We ran HISS on As on Ga's site near the interface of HfO2 on GaAs(110) (1.1 Å into the GaAs from interface 2, the lower (110) face of GaAs against HfO2, at a site bonded to 3 As + 1 O) (remark: one site in one model; shallow levels aren't counted; includes a wider rearrangement of the stack; the defect moves or rebonds away from this site) and found that its stable charge state q at E_F = E_V (GaAs) is 2 e and its stable charge state at the CBM of GaAs is -2 e.